We ran hybrid DFT (HSE06) on Mg₂Sb₂SeS₃I₂ (Cm, monoclinic) and found that its calculated Eg is 1.92 eV.

When Ti₆Mn₄FeRu (I4/mmm, tetragonal) is calculated with DFT (r2SCAN) (remark: doubtful), the formation enthalpy is -0.27 eV atom⁻¹.

We ran DFT-PBEsol on MoNi₂Ga (P4/mmm, tetragonal) and found that its bulk modulus K is 218 GPa.

We ran DFT (r2SCAN) on Ni₅Sn (Cmmm, orthorhombic) and found that its formation enthalpy is -0.04 eV atom⁻¹.

When Na4Cl3Br (Pm-3m) is calculated with AM05, the formation enthalpy is -1.71 eV atom⁻¹.

When Ti₄TaNbMo₆ (Cm, monoclinic) is calculated with r²SCAN+rVV10 (remark: doubtful: it includes the strain energy of another functional's geometry), the formation enthalpy is -0.12 eV atom⁻¹.

We ran DFT (r2SCAN) on VNi (P21/m) (+1.6% uniaxial strain along [010]) and found that its calculated Eg is 0.00 eV.

We ran DFT (r2SCAN) on Cs₂MgI₂Cl₂ (I4/mmm, tetragonal) and found that its formation enthalpy is -2.00 eV atom⁻¹.

When HfMoN₂ (Pmma, orthorhombic) is calculated with DFT (r2SCAN), the formation enthalpy is -1.14 eV atom⁻¹.

When lithium metatitanate (Cmmm, orthorhombic) is calculated with DFT (r2SCAN), the direction-averaged hole mass mh (harmonic mean) is 1.405 m0.

When Mn4TlAl (Cmmm) is calculated with hybrid DFT (HSE06) (remark: without LO-TO splitting), the top zone-centre optical mode is 343 cm⁻¹.

When Ti₂SiGe₃ (C2, monoclinic) is calculated with DFT (LDA), the N(E) within ~0.2 eV of EF is 0.374 states/eV per atom.